{"formula": "ScTiGe₄", "sg": "Amm2", "xc": "BEEF-vdW", "remark": "doubtful: it includes the strain energy of another functional's geometry", "formation energy [eV/atom]": -0.44}
{"formula": "Cd2Hg3S2Te3", "sg": "R3m", "xc": "HSE", "remark": "doubtful: it includes the strain energy of another functional's geometry", "formation energy [eV/atom]": -0.38}
{"formula": "TaIrCu₄", "sg": "F4̄3m", "xc": "LAK", "remark": "doubtful: it includes the strain energy of another functional's geometry", "formation energy [eV/atom]": -0.13}
{"formula": "HfZrV2Se8", "sg": "C2/m", "xc": "rVV10", "formation energy [eV/atom]": -0.92}
{"formula": "HfMoZr₄N₆", "sg": "Pm", "xc": "TPSS", "remark": "doubtful: it includes the strain energy of another functional's geometry", "formation energy [eV/atom]": -1.59}
{"formula": "Zr4Mo4Si3Ge", "sg": "Pm", "xc": "r2SCAN+SOC", "remark": "doubtful: it includes the strain energy of another functional's geometry", "formation energy [eV/atom]": -0.74}
{"formula": "Sr₂SnTe₃", "sg": "C2/c", "xc": "r²SCAN", "formation energy [eV/atom]": -1.42}
{"formula": "Sc₂CuAl", "sg": "P4/mmm", "xc": "r²SCAN", "formation energy [eV/atom]": -0.40}
{"formula": "FrLi₂P", "sg": "Pmmn", "xc": "HSE", "formation energy [eV/atom]": -0.55}
{"formula": "Ti₃WNi₂", "sg": "P4/mmm", "xc": "PET-OMat-S (machine-learned potential)", "formation energy [eV/atom]": -0.26}
{"formula": "WNi₂", "sg": "Immm", "xc": "r²SCAN", "formation energy [eV/atom]": -0.04}
{"formula": "Sr₂ZnAsSb", "sg": "Cmc2₁", "xc": "PET-OMat-S+D3(BJ) (machine-learned potential)", "formation energy [eV/atom]": -0.89}
{"formula": "AgAu3Sn", "sg": "C2/c", "xc": "HSE", "remark": "doubtful: it includes the strain energy of another functional's geometry", "formation energy [eV/atom]": -0.05}
{"formula": "SrPtZn", "sg": "P6̄2m", "xc": "HSE", "remark": "doubtful: it includes the strain energy of another functional's geometry", "formation energy [eV/atom]": -0.70}
{"formula": "HfTi₄MoN₆", "sg": "C2/m", "xc": "HSE", "remark": "doubtful: it includes the strain energy of another functional's geometry", "formation energy [eV/atom]": -1.54}
{"formula": "ZrNbFe₂As₂", "sg": "Pmn2₁", "xc": "HSE", "remark": "doubtful: it includes the strain energy of another functional's geometry", "formation energy [eV/atom]": -0.29}
{"formula": "HfZrI2Br2Cl2", "sg": "C2", "xc": "DFT-LDA", "remark": "doubtful: it includes the strain energy of another functional's geometry", "formation energy [eV/atom]": -1.76}
{"formula": "Sn₄PtS₈Se₂", "sg": "P3m1", "xc": "r2SCAN+D3(BJ)", "formation energy [eV/atom]": -0.55}
{"formula": "SnTe2", "sg": "R-3m", "case": "sheet, 1 layer", "xc": "rev-vdW-DF2", "formation energy [eV/atom]": -0.05}
{"formula": "Ag₂CdSnS₃Se", "sg": "Cm", "xc": "HSE", "formation energy [eV/atom]": -0.45}
{"formula": "Cs2PdS2", "sg": "Cmc21", "xc": "HSE", "formation energy [eV/atom]": -0.99}
{"formula": "UPt5", "sg": "F-43m", "xc": "rVV10", "remark": "doubtful", "formation energy [eV/atom]": -0.58}
{"formula": "gallium antimonate (GaSbO₄)", "sg": "C2/m", "xc": "GGA-PBEsol", "formation energy [eV/atom]": -1.60}
{"formula": "ordered Hf₀.₃₇₅Ti₀.₆₂₅Si", "sg": "Pm", "xc": "r²SCAN", "formation energy [eV/atom]": -0.81}
{"formula": "Ni₃In₄", "sg": "C2/m", "xc": "HSE", "remark": "doubtful: it includes the strain energy of another functional's geometry", "formation energy [eV/atom]": -0.16}
{"formula": "copper(II) tantalate (CuTa₂O₆)", "sg": "P1̄", "xc": "WC", "remark": "doubtful: it includes the strain energy of another functional's geometry", "formation energy [eV/atom]": -2.32}
{"formula": "Pd₃CuZn", "sg": "Cmcm", "xc": "r²SCAN", "formation energy [eV/atom]": -0.34}
{"formula": "Pb₅Sn₃SeTe₇", "sg": "R3m", "xc": "HSE", "remark": "doubtful: it includes the strain energy of another functional's geometry", "formation energy [eV/atom]": -0.41}
{"formula": "Mo₃MnAl₂C₂", "sg": "P3m1", "xc": "GGA-PBEsol", "formation energy [eV/atom]": -0.22}
{"formula": "Fe₅Al₄Si", "sg": "P4/mmm", "xc": "vdW-DF2", "remark": "doubtful: it includes the strain energy of another functional's geometry", "formation energy [eV/atom]": -0.30}
{"formula": "SrMg₂Ag", "sg": "Cmcm", "xc": "r²SCAN", "formation energy [eV/atom]": -0.21}
{"formula": "Sc₄HfPd₅", "sg": "P4/mmm", "xc": "GGA-PBEsol", "formation energy [eV/atom]": -0.84}